First-principles data

Task: estimate the r²SCAN+rVV10 result for one H2O molecule in amorphous GeS2 (at one cell's lowest site, centred 1.95 Å from the nearest atom of the undisturbed glass, closest contact O to Ge 1.94 Å) (remark: not checked against measurements; a learned potential made the glass; bonds of the glass change).
Answer: solution energy (from the free gas, negative if bound) -0.86 eV and zero-point correction to the solution energy 0.08 eV

Q: What does r2SCAN give for the V_Ti–Cl complex in Ti2N [P42/mnm, no. 136] (Cl coordinated by 5 Ti and 4 N)?
A: The shortest Cl-Ti distance is 2.37 Å, the shortest Cl-N distance is 2.50 Å and the distance of Cl from the nearest ideal Ti site (a vacated one) is 1.35 Å.

Task: estimate the LAK on r²SCAN geometries result for an In atom (neighbours O at 2.10, 2.14, 2.20, 2.23, 2.26 and 2.39 Å; nearest metal Zn at 2.89 Å; 5.44 Å from the defect) at an O vacancy holding one H (charge 0; as H on metal; the missing O was bonded to 1 In and 2 Zn; nearest metals Zn at 1.8 Å, Zn at 1.9 Å, In at 2.7 Å, Zn at 3.2 Å and Zn at 3.7 Å) in non-crystalline In-Zn oxide of metal composition In:Zn = 1:1 (remark: not checked against measurements; a learned potential made the glass; the isotropic part lacks core polarization; this form is never the stable one in HSE06).
Answer: isotropic ¹¹⁵In hyperfine coupling 26.9 MHz, principal ¹¹⁵In hyperfine value (smallest in size) 25.9 MHz, principal ¹¹⁵In hyperfine value (middle in size) 26.8 MHz and principal ¹¹⁵In hyperfine value (largest in size) 28.2 MHz

Task: estimate the HSE06 result for Ga on In's site next to N on O's site in bixbyite In2O3 [Ia-3] (in its lowest form at each charge) (remark: its two charges lie on unlike sites or axes; not checked against measurements).
Answer: transition level above valence band (0/-1) 2.05 eV, pressure coefficient of the transition level's height above the valence band (0/-1) 6 meV/GPa and pressure coefficient of the transition level's depth below the conduction band (0/-1) 31 meV/GPa

Task: estimate the r2SCAN result for substitutional phosphorus on the silicon site paired with substitutional yttrium on the hafnium site (P(Si)–Y(Hf)) in zircon-type HfSiO4 (charge 0, atom: Y with 8 O at 2.22 to 2.43 Å, part of the defect).
Answer: Bader charge of Y (ground state) 2.30 e

Task: estimate the transition-state theory on HSE06-D3(BJ)//r²SCAN+rVV10 result for the reaction NH2* → NH* + H* (decomposition of an adsorbed fragment; the group's H moves to a surface N atom that is three or more bonds from its site, and its N atom bonds to a surface In atom that is two bonds from its site) at two bonded surface atoms (In-NH2 and N-H) on otherwise adsorbate-free InN(11-20) surface (1.40 nm² simulation cell) (remark: r2SCAN+rVV10 missed its lab check on barriers).
Answer: log10 of the rate constant of crossing the barrier in s⁻¹ (400 °C) 4.7, log10 of the rate constant of crossing the barrier in s⁻¹ (550 °C) 6.1 and log10 of the rate constant of crossing the barrier in s⁻¹ (700 °C) 7.0

Q: What does DD-PBE0 on HSE06 geometries give for substitutional fluorine on the carbon site paired with substitutional vanadium on the silicon site in 4H-SiC (4H polytype, charge 0, spin 1, on the hexagonal site of Si and the quasi-cubic site of C, about Cs symmetry, nucleus: F with 1 Si at 1.65 Å and 1 V at 1.95 Å, part of the defect, 1.95 Å from the atom with the most spin)?
A: The net spin on the atom (in its Voronoi cell) is 0.049 electrons.

Q: What does PBEsol give for Ta on Fe's site in bcc Fe [Im-3m] (remark: the same calculation in RPBE missed its lab check)?
A: The relaxation volume is 7.4 Å³, the slope of the formation energy with tensile biaxial strain in the (110) plane is -129 meV/% and the slope of the formation energy with tensile strain under uniaxial stress along [100] is -32 meV/%.

Task: estimate the ωB97X-D3(BJ) result for the transition state of the gas-phase ligand exchange Sn(N(CH3)2)4 + Zn(C2H5)2 → Sn(N(CH3)2)3(C2H5) + Zn(N(CH3)2)(C2H5) (on the singlet potential energy surface).
Answer: Zn-N distance (forming bond) 2.18 Å and Zn-N Mayer bond order (forming bond) 0.33

Task: estimate the r²SCAN+rVV10 result for adsorbed CH4 on clean TiC(100) (0.82 intact molecules per nm²).
Answer: deformation energy of the surface 0.00 eV, deformation energy of the adsorbate 0.00 eV, interaction energy of the deformed adsorbate and surface -0.19 eV, nonlocal dispersion term of the adsorption energy -0.12 eV, zero-point energy change on adsorption 0.03 eV and highest harmonic wavenumber of the adsorbate 3147 cm-1

Task: estimate the r²SCAN+rVV10 result for a single Pt atom adsorbed at a close-packed step of Au(100) (remark: the adatom is metastable, as it's lower once it enters or rearranges the surface).
Answer: energy at the step's foot relative to the terrace -0.274 eV

Q: What does r²SCAN-D4//ωB97X-D3(BJ) give for an intermediate of the gas-phase ligand exchange Rh(EtCp)(cod) + Al(CH3)3 → Rh(CH3)(cod) + Al(EtCp)(CH3)2 (singlet, with both the old and the new bonds; cod: 1,5-cyclooctadiene) (remark: not checked against measurements)?
A: The enthalpy at 298 K relative to the separated reactants is 11.8 kJ/mol.

Q: What does r²SCAN + T-matrix and Boltzmann transport give for Co on Zn's site in ZnInGaO4 [R3m] (ordered model, neutral, 3 unpaired electrons, 1e20 defects/cm³) (remark: this method missed its lab check; leaves out scattering by the defect's spin or reorientation; the real, disordered material conducts heat much less well)?
A: The mean phonon-defect scattering rate from the mass change alone (0.5 THz) is 5.2e-05 ns⁻¹, the mean phonon-defect scattering rate from the mass change alone (1 THz) is 0.00092 ns⁻¹, the mean phonon-defect scattering rate from the mass change alone (1.5 THz) is 0.0056 ns⁻¹, the mean phonon-defect scattering rate from the mass change alone (2 THz) is 0.022 ns⁻¹, the mean phonon-defect scattering rate from the mass change alone (3 THz) is 0.29 ns⁻¹ and the mean phonon-defect scattering rate from the mass change alone (4 THz) is 1.2 ns⁻¹.

Task: estimate the PBEsol on HSE06 geometries result for substitutional magnesium on the silicon site paired with silicon on the nitrogen site (Mg(Si)–Si(N)) in β-Si3N4 (charge -2, spin 1/2, on the N site with 3 Si at a mean 1.74 Å, about Cs symmetry, nucleus: Si with 2 Si at 2.21 Å and 1 Mg at 2.46 Å, part of the defect and with the most spin).
Answer: net spin on the atom (in its Voronoi cell) 0.432 electrons

Q: What does r²SCAN + harmonic transition-state theory give for S migration by the interstitial mechanism in Ni2Si [Pnma] (in the fastest direction, along [010], under 1 bar each of H2S and H2, as if the solution stayed dilute and no compound formed) (remark: not checked against measurements; the small cell strains the interstitial, raising its energy; the small cell strains the saddle, raising its energy; an unconverged hop may be higher)?
A: The log10 of the permeability in atoms/(m s) (100 °C) is -45.7, the log10 of the permeability in atoms/(m s) (400 °C) is -16.8 and the log10 of the permeability in atoms/(m s) (800 °C) is -3.3.

Q: What does PBEsol (partly with r²SCAN force constants) + T-matrix and Boltzmann transport give for the nickel interstitial (Ni(i)) in wurtzite ZnO [P63mc, no. 186] (defect conc. 1E20/cm3, q = +2, 2 unpaired e⁻, directional avg., excl. free-carrier scattering) (remark: the same calculation in r2SCAN missed its lab check on dopants that give free carriers; the defect's scattering is probably a little low; leaves out scattering by the defect's spin or reorientation)?
A: The lattice thermal conductivity at 200 K is 42.1 W/(m K), the lattice thermal conductivity at 400 K is 21.7 W/(m K) and the lattice thermal conductivity at 600 K is 14.4 W/(m K).

Q: What does r²SCAN-D4//ωB97X-D3(BJ) give for the gas-phase dissociation YCl2(OSiMe3) → YCl2 + OSiMe3 (remark: not checked against measurements)?
A: The bond dissociation energy at 0 K is 5.64 eV.

Task: estimate the optB88-vdW//rev-vdW-DF2 result for Pt(CH2CHCH2)2 adsorbed on Si-terminated PtSi(011) (axes b < a < c) precovered with 3.8 N(CH3)2 per nm² (periodic surface cell of 1.58 square nanometres) (remark: the same calculation in rev-vdW-DF2 missed its lab check on clean surfaces).
Answer: adsorption energy (negative if bound) -2.01 eV

Q: What does r²SCAN on HSE06 geometries give for F on O's site next to Sc on Hf's site in monoclinic HfO2 [P21/c] (charge -1, spin 1/2, on the O site with 3 Hf at a mean 2.08 Å, about C1 symmetry, nucleus: Sc with 6 O at 2.05 to 2.31 Å and 1 F at 2.19 Å, part of the defect, 4.21 Å from the atom with the most spin)?
A: The net spin on the atom (in its Voronoi cell) is 0.002 electrons.

Q: What does HSE06 give for Mo on Pb's site in PbZrO3 [Pbam] (on the 4h site with 8 O neighbours at a mean 2.73 Å) (remark: this charge state isn't settled)?
A: The distance from the Mo atom to its nearest neighbour, O (charge -2) is 2.14 Å, the displacement of the Mo atom from the lattice site (charge -2) is 1.36 Å, the distance from the Mo atom to its nearest neighbour, O (charge -4) is 2.16 Å and the displacement of the Mo atom from the lattice site (charge -4) is 1.45 Å.

Q: What does r²SCAN ΔSCF on r²SCAN+rVV10 geometries give for an O atom (in O2; bonded to O, and to 2 Pd of the surface) of reacted O3 (split into O2 (on Pd) and O (on Pd)) on pristine palladium (111) substrate (θ = 0.95 nm⁻²) (remark: not checked against measurements; other products may be lower)?
A: The core-level O 1s binding-energy shift (relative to O bonded to 2 O in gaseous O3, after adding the adsorbate-free surface's work function) is -10.99 eV, the initial-state part of the O 1s shift (relative to O bonded to 2 O in gaseous O3, after adding the adsorbate-free surface's work function) is -4.90 eV and the final-state (screening) part of the O 1s shift (relative to O bonded to 2 O in gaseous O3, after adding the adsorbate-free surface's work function) is -6.09 eV.

Task: estimate the PBEsol on HSE06 geometries result for Mg on Hf's site next to a vacancy of O in HfZrO4 [Pc] (polar orthorhombic phase, Hf and Zr in alternate (001) planes, charge -1, spin 1/2, on the O site with 2 Hf and 1 Zr at a mean 2.11 Å, about C1 symmetry).
Answer: net spin on all the Hf atoms 0.19 electrons, net spin on all the Mg atoms 0.11 electrons, net spin on all the O atoms 0.36 electrons and net spin on all the Zr atoms 0.34 electrons

Q: What does PBEsol ΔSCF on r²SCAN geometries give for the silver interstitial (Ag(i)) in hexagonal GaN (charge +1, atom: N with 3 Ga at 1.87 to 1.95 Å and 1 Ag at 2.06 Å, 2.1 Å from the defect) (remark: such values missed their lab check)?
A: The core-level N 1s binding-energy shift (relative to the perfect crystal) is -0.41 eV.

Task: estimate the ωB97M-V/SMD//B3LYP-D4 result for the wet-etch step in which H3PO4 in water breaks the Si-O bond of the SiO2 cluster model SiF3-OSiH3 (A-type (associative) path, +1 explicit H2O, 1 M etchant) (remark: this method missed its lab check).
Answer: gas-phase electronic part of the Gibbs energy barrier at 25 °C -6.8 kJ/mol, continuum solvation part of the Gibbs energy barrier at 25 °C -4.9 kJ/mol, zero-point part of the Gibbs energy barrier at 25 °C 7.8 kJ/mol, thermal enthalpy part of the Gibbs energy barrier at 25 °C -4.1 kJ/mol and entropic (-TΔS) part of the Gibbs energy barrier at 25 °C 62.5 kJ/mol